First-principles data

At the DFT (r2SCAN) level, Be2 Hg2 Mg1 Se3 Te2 in Cm shows an average distance d_avg from Be to the 4 nearest atoms of 2.365 Å and an average distance d_avg from Mg to the 4 nearest atoms of 2.699 Å. According to r2SCAN+D3(BJ)+SOC, Ga substituting for Zn in MgLaZnIn in F-43m (1 in 8) (remark: doubtful: the k-mesh, or the interpolation on it, may be too coarse) has a substitutional energy of -0.20 eV. At the hybrid DFT (HSE06) level, a neutral missing strontium atom in Al1 Si2 Sr1 in P3̄m1 (32-atom host supercell) shows an electronic DOS in a window of about ±0.4 eV centered on the Fermi energy of 0.182 states/eV per atom. At the optB86b-vdW level, Ge1 Li2 Pb1 Se4 in I4̄2m shows a m_e* of 0.34 m₀. According to r2SCAN+rVV10, the (100) surface of ScNbCo2Sb2 in Pmn21 (10.5 Å film) has an E_vac − E_CBM of 4.01 eV. At the DD-r2SCANH level, a tungsten-for-chromium substitution in chromium dinitride (CrN₂) in P6₃/mmc (1 out of 18) shows a calculated largest E_g near the Fermi energy of 0.778 eV and a calculated HOMO-LUMO gap of 0.778 eV. At the r2SCAN+D3(BJ)-ATM level, a neutral Ti vacancy in Ti3ZnN in P63/mmc (30-atom cell) shows an electronic DOS in a window of about ±0.4 eV centered on the Fermi energy of 0.567 states/eV per atom. According to rVV10, titanium trisulphide (TiS₃) in Cmcm (remark: doubtful: the gap is so narrow that the bands may be inverted) has a m_e* of 0.89 m₀. At the SevenNet-l3i5 (machine-learned potential) level, ordered Ta₀.₅Nb₀.₅NiSi in Pmn2₁ shows an average volume per atom of 13.6 Å3/atom. At the hybrid DFT (HSE06) level, a neutral missing titanium atom in Al1 C4 Nb2 Ti1 in P1̄ (32-atom host supercell) shows an electronic DOS in a window of about ±0.4 eV centered on the Fermi energy of 0.186 states/eV per atom. At the DFT (LDA) level, a zirconium-for-aluminum substitution in B8 aluminium arsenide (1 out of 18) (remark: doubtful) shows an electronic DOS in a window of about ±0.4 eV centered on the Fermi energy of 0.188 states/eV per atom. At the DFT-PBEsol level, ordered Sr₀.₂₅Ca₀.₇₅ZrO₃ in Pm shows an average volume per atom of 13.0 Å3/atom. At the DFT (r2SCAN) level, Cr2HfVN4 in R3m (remark: doubtful) shows a net magnetic moment μ of 0.91 μB/atom. According to rVV10, Mo1 Nb1 S2 Se2 in P1̄ (remark: doubtful: it relaxed to a cell whose proportions differ from the given one's by over 8%) has an electronic DOS in a window of about ±0.4 eV centered on the Fermi energy of 0.590 states/eV per atom. According to PET-OMat-S (machine-learned potential), Co1 Mg1 Sc2 in P4/mmm has a C44 of 44.90 GPa, a VRH Poisson's ratio of 0.265, a speed of sound (longitudinal, polycrystalline) of 5.426 km/s, a S-wave velocity of the polycrystalline material of 3.068 km/s and a θ_D^el of 376.7 K. At the DFT-PBEsol level, an oxygen-for-carbon substitution in C1 N4 Nb8 in P4/mmm (1 out of 4) shows an electronic DOS in a window of about ±0.4 eV centered on the Fermi energy of 0.588 states/eV per atom. At the DFT-PBEsol level, a bismuth-for-titanium substitution in F7 H1 K2 Ti1 in P2₁/m (1 out of 4) shows a substitutional energy of 7.57 eV. According to GW (G0W0@r2SCAN), a neutral missing oxygen atom (site 2 of 8) in Ga2 Mg3 O8 Sn1 in Cm (28-atom host supercell) has a calculated largest E_g near the Fermi energy of 2.645 eV and a calculated HOMO-LUMO gap of 2.645 eV. At the HISS+SOC level, an aluminum-for-silicon substitution in ordered LaFeGe₀.₅Si₀.₅ in P4mm (1 out of 4) (remark: doubtful: the cells may be in different spin or electronic states, so their differences needn't come from the stated change) shows an electronic DOS in a window of about ±0.4 eV centered on the Fermi energy of 0.585 states/eV per atom. According to DFT-PBEsol, a (110)-oriented film of Ag1 La5 Zn4 (approximately 8 Å thick) has an electronic DOS in a window of about ±0.2 eV centered on the Fermi energy of 0.996 states/eV per atom. At the DFT (r2SCAN) level, a neutral missing scandium atom in L12 scandium trialuminide (32-atom simulation cell, Sc-rich chemical potentials) shows a formation enthalpy of 2.59 eV. At the SevenNet-0 (machine-learned potential) level, As1 S1 Sc2 in R3̄m shows an E_f of -1.65 eV/atom. At the DFT (LDA) level, Au substituting for Co in ScCoAl5 in P4/mmm (1 in 4) (remark: doubtful: it includes the strain energy of another functional's geometry) shows a substitutional energy of 0.89 eV. According to DFT (r2SCAN), a (001)-oriented Au1 Hf1 surface in P4/nmm (6.3 Å thick layer) has a surface energy of 2.83 J m-2. According to hybrid DFT (HSE06), a germanium-for-gallium substitution (site 6 of 7) in ordered Ga₀.₈₇₅Al₀.₁₂₅P₀.₂₅As₀.₇₅ in R3m (1 out of 21) (remark: doubtful: it includes the strain energy of another functional's geometry) has a substitutional energy of 1.90 eV. At the DFT-PBEsol level, a neutral missing tin atom in Ca1 Cu1 Sn1 in Pnma (24-atom host supercell) shows an electronic DOS in a window of about ±0.4 eV centered on the Fermi energy of 0.444 states/eV per atom. At the DFT-PBEsol level, ordered Si₁.₅Ge₀.₅C in P1 shows an electronic DOS in a window of about ±0.4 eV centered on the Fermi energy of 0.147 states/eV per atom. According to hybrid DFT (HSE06), the (101̄1) face of gallium(III) antimonide (GaSb) in R3̄m (11.1 Å thick layer) has an electronic DOS in a window of about ±0.2 eV centered on the Fermi energy of 0.330 states/eV per atom. According to DFT (r2SCAN), Cl2 H1 K1 in C2/m has an average volume per atom of 30.7 Å3/atom. At the hybrid DFT (HSE06) level, a (100)-oriented ordered GaP₀.₄Sb₀.₆ surface in Imm2 (4.1 Å thick layer) shows an avg. NN distance r_NN of 2.400 Å, an extent of the slab's atomic coordinates along the surface normal of 3.396 Å and a shortest interatomic distance of 2.295 Å. According to r2SCAN+D3(BJ)-ATM, Ge substituting for Si in wadsleyite (Mg2SiO4) in Imma (1 in 4) has a calculated largest E_g near the Fermi energy of 4.920 eV and a calculated HOMO-LUMO gap of 4.920 eV. In the lab, undoped Mg2SiO4 (forsterite, olivine, Pnma) shows a band gap of 8.8 eV (approximate). According to r2SCAN+rVV10+SOC, a ruthenium-for-rhodium substitution in Al2 Cu2 Hf2 Ni1 Rh1 in P4̄m2 (1 out of 4) has an electronic DOS in a window of about ±0.4 eV centered on the Fermi energy of 0.495 states/eV per atom.